First-principles data

According to r²SCAN, the (001) surface of Ir2NiO6 (P42/mnm) (4.6 Å film) (remark: doubtful) has a net spin moment of 0.2 Bohr magnetons per atom.

At the HSE level, the (110) surface of BaVS3 (C2221) (22.9 Å film) shows a net spin moment of 0.2 Bohr magnetons per atom.

According to DFT-LDA, the (001) surface of CrRh2Te4 (C2/m) (11.8 Å film) has a net spin moment of 0.4 Bohr magnetons per atom.

According to HSE, a (101) film of Fe6Co2N (≈8-Å-thick layer, indices in the ordered crystal's lattice basis) has a net spin moment of 2.4 Bohr magnetons per atom.

According to vdW-DF-C09, a (10-10)-oriented hexagonal Ru3Co surface (P6_3/mmc, #194) (9.1-Å-thick slab) has a net spin moment of 0.2 Bohr magnetons per atom.

According to HSE, monoclinic SrCaNi4F12 (C2/m, #12) has a net spin moment of 0.4 Bohr magnetons per atom.

According to r²SCAN, trigonal KV2Br6 (P-31m, #162) has a net spin moment of 0.6 Bohr magnetons per atom.

According to OFR2, rhombohedral TiV3O6 (R3, #146) has a net spin moment of 0.7 Bohr magnetons per atom.

At the DFT-LDA level, a (0001) film of MnIr2Al4 (≈13-Å-thick layer, indices in the ordered crystal's lattice basis) shows a net spin moment of 0.4 Bohr magnetons per atom.

At the HSE level, the (10-10) surface of Mg2Eu (P63/mmc) (5.4 Å film) shows a net spin moment of 2.4 Bohr magnetons per atom.

At the r²SCAN+rVV10 level, a (100)-oriented orthorhombic CrIr2Rh surface (Ama2, #40) (8.5-Å-thick slab) (remark: doubtful) shows a net spin moment of 0.4 Bohr magnetons per atom.

According to GGA-PBEsol, the (110) surface of MgCe (Pm-3m) (8.0 Å film) (remark: doubtful) has a net spin moment of 0.6 Bohr magnetons per atom.

According to r²SCAN, rhombohedral CoAg2Al2 (R3m, #160) has a net spin moment of 0.3 Bohr magnetons per atom.

At the GGA-PBEsol level, a (001) film of PdNi (slab thickness ca. 9 Å, Miller indices {311} in the underlying cubic lattice, Pt substitution at the outermost Pd positions) shows a net spin moment of 0.6 Bohr magnetons per atom.

According to GGA-PBEsol, orthorhombic Cs2RuF2I3Br (Fmm2, #42) has a net spin moment of 0.2 Bohr magnetons per atom.

At the mBEEF level, tetragonal LaCr2SiGeC (P4mm, #99) shows a net spin moment of 0.5 Bohr magnetons per atom.

At the HSE level, rhombohedral RbTmO2 (R-3m, #166) shows a net spin moment of 0.5 Bohr magnetons per atom.

At the r²SCAN level, a (100)-oriented monoclinic ScInCrF6 surface (C2, #5) (5.8-Å-thick slab) shows a net spin moment of 0.4 Bohr magnetons per atom.

According to LDA+SOC, a sheet of rhombohedral Nb3VTe8 (R-3m, #166) (1L) (remark: not the ground state) has a net spin moment of 0.2 Bohr magnetons per atom.

According to rVV10, a sheet of 2H-VSe2 (3 monolayers) has a net spin moment of 0.3 Bohr magnetons per atom.

At the r²SCAN+rVV10 level, the (110) surface of Rh5NiAl4 (P4/mmm) (8.4 Å film) shows a net spin moment of 0.2 Bohr magnetons per atom.

At the r²SCAN+rVV10 level, the (100) surface of Co2PtNi3Al6 (P2/m) (12.2 Å film) shows a net spin moment of 0.2 Bohr magnetons per atom.

At the HSE level, tetragonal Mg3MnO4 (I4/mmm, #139) (remark: not the ground state) shows a net spin moment of 0.6 Bohr magnetons per atom.

At the GGA-PBEsol level, tetragonal LiMnPt2Sn2 (P-4m2, #115) shows a net spin moment of 0.6 Bohr magnetons per atom.